Calculated properties

1. KHgSe (#12): HSE06@PBE calculated band gap Eg 1.2 eV
2. ScNiP (#62), (1 0 0)-oriented surface, 12.5 Å thick layer: PBEsol surface formation energy 2.3 J/m2
3. Zr2TiNbN4 (#99), chlorine-on-nitrogen substitution (ClN) (next to 4 Nb, 1 Ti and 1 Zr), 1/16 substitution: PBEsol+DMFT maximum PM-phase persistent d-shell moment 0.126 Bohr magnetons, maximum short-time (τ = 0) d-shell moment 1.614 Bohr magnetons
4. Nb3Ru (#123), neutral niobium vacancy (VNb) (next to 4 Nb and 4 Ru), in the ruthenium-rich limit, using a cell of 32 atoms: HSE06 (remark: doubtful: it includes the strain energy of another functional's geometry) E_form 3.9 eV
5. TaVO5 (Pnma): r²SCAN+rVV10 (remark: doubtful: it includes the strain energy of another functional's geometry) formation enthalpy -2.8 eV/atom
6. Ge4Si5C3 (#156): r²SCAN average DOS within approximately ±0.4 eV of the Fermi level 0.148 states/eV per atom
7. Ru6ZnSi5 (#12), neutral silicon vacancy (VSi) (site 2 of 3), simulation box of 24 atoms: PBEsol average DOS within approximately ±0.4 eV of the Fermi level 0.590 states/eV per atom
8. Mo3IrPtAl3 (#146), neutral iridium on the aluminum site (IrAl), simulation box of 32 atoms: PBEsol average DOS within approximately ±0.4 eV of the Fermi level 0.803 states/eV per atom
9. AcMoGeO6 (#149), neutral interstitial molybdenum (Mo_i), simulation box of 27 atoms: PBEsol max. displacement of host atoms 0.257 angstrom
10. Cd2Hg3S2Te3 (#160), (11-20)-oriented surface, 6.6 Å thick layer: SCAN+rVV10 E_vac − E_CBM 4.3 eV
11. MgCu2SiS4 (Pmn21), Cd substituting for Cu, 1 in 8: r²SCAN a 7.498 angstrom, unit cell dimension b 6.562 angstrom, c lattice constant 6.221 angstrom, average nearest-neighbor distance at the 4-coordinate dopant site 2.645 angstrom, volume change per atom 2.642 %
12. Ru2Ir3Co2 (#12), (1 0 0)-oriented surface, 13.0 Å thick layer: vdW-DF2 average DOS within approximately ±0.2 eV of the Fermi level 1.316 states/eV per atom, spin polarisation in the vicinity of the Fermi level -11.53 %, max. atomic spin moment ms 1.681 Bohr magnetons
13. YAl4Sn (#216), neutral yttrium on the tin site (YSn), 48-atom cell, chemical potentials of the pure elements: PBEsol E_form -2.1 eV
14. Zr2TaSe6 (#2), arsenic-on-selenium substitution (AsSe) (next to 2 Ta and 1 Zr), 1/24 substitution: HSE06+D3(BJ) average DOS within approximately ±0.4 eV of the Fermi level 0.243 states/eV per atom
15. YZnPS (#166), 2D sheet, 1-layer: HSE06+D3 me* 0.28 mₑ
16. SnSi4C (#8), neutral carbon vacancy (VC) (next to 4 Si), 36-atom cell, chemical potentials of the pure elements: r²SCAN E_form 0.6 eV
17. CaRhGa3 (#107), silicon-on-gallium substitution (SiGa) (8-fold site), 1/15 substitution: HSE06 ΔE_sub -0.1 eV
18. Au3Sb2 (#166): r²SCAN average DOS within approximately ±0.2 eV of the Fermi level 0.415 states/eV per atom
19. Mg3HgTe4 (#215), bromine-on-tellurium substitution (BrTe), 1/16 substitution: r²SCAN+SOC (remark: doubtful: it includes the strain energy of another functional's geometry) ΔE_sub 0.1 eV
20. BaPd2Sn2 (#129), (1 0 0)-oriented surface, 7.1 Å thick layer: r²SCAN+D3(BJ)-ATM electron work function 3.5 eV
21. half-Heusler TiPtGe (F-43m), Zr substituting for Pt, 1 in 8: HSE06 (remark: doubtful: it includes the strain energy of another functional's geometry) ΔE_sub 6.0 eV
22. Ni8InSn2 (#71): HSE06 average DOS within approximately ±0.4 eV of the Fermi level 0.531 states/eV per atom
23. CaSb3 (C2/m), neutral Sb vacancy (5-fold site), 32-atom cell: PBEsol average DOS within approximately ±0.4 eV of the Fermi level 0.332 states/eV per atom
24. Sr2SnI6 (R-3m): DD-RSH-CAM calculated largest Eg near the Fermi energy 3.196 eV, calculated energy gap between occupied and unoccupied states 3.196 eV
25. Pt4Ni (#87), (1 1 0)-oriented surface, 12.9 Å thick layer: r²SCAN ⟨dNN⟩ 2.642 angstrom, extent of the slab's atomic coordinates along the surface normal 11.68 angstrom, closest atom–atom distance 2.567 angstrom
26. HfIrCu4 (#216), neutral hydrogen interstitial defect (H_i), simulation box of 24 atoms: r²SCAN average DOS within approximately ±0.4 eV of the Fermi level 0.526 states/eV per atom
27. CdIn4Sb4S (#160), (11-20)-oriented surface, 4.5 Å thick layer: LDA (remark: doubtful: it includes the strain energy of another functional's geometry) surface formation energy 0.4 J/m2
28. Cs2BaCd2Se4 (#12), antimony-on-selenium substitution (SbSe) (3-fold site), 1/12 substitution: r²SCAN ΔE_sub 2.4 eV
29. Ta2Si (I4/mcm), Rh substituting for Si, 1 in 8: HSE06 ΔE_sub 0.5 eV
30. ScAg2CoF7 (#74), oxygen-on-fluorine substitution (OF) (next to 1 Sc), 1/28 substitution: PBEsol (remark: not the ground state) net spin magnetic moment per cell 13 Bohr magnetons, max. atomic spin moment ms 2.745 Bohr magnetons
31. Cu2Co2TiSnSe8 (#12): PBEsol formation enthalpy -0.4 eV/atom
32. Ba3NF3 (#11): PBEsol me* 0.67 mₑ